Computed values

Crystal; Space group; Theory; Result
LiYP4O12; C2/c, No. 15; r²SCAN; calculated band gap 7.0 eV
C14H16MnN2O6; P21/c, No. 14; r2SCAN+rVV10; "electrons per atom (filled shells, C 2p) 2.5; band centre from the valence band top (filled shells, C 2p) -6.15 eV; electrons per atom (filled shells, O 2p) 4.8; band centre from the valence band top (filled shells, O 2p) -4.99 eV"
CaAgSb; P63mc, No. 186; r2SCAN+rVV10; "gap slope with pressure -28.1 meV/GPa; calculated gap slope with log volume 1.58 eV; calculated least direct gap slope with log volume 0.15 eV; hydrostatic bulk modulus 56.2 GPa"
Sc5CoCu4; P4/mmm; r²SCAN; "log moment slope with log volume 1.57; hydrostatic bulk modulus 96.1 GPa"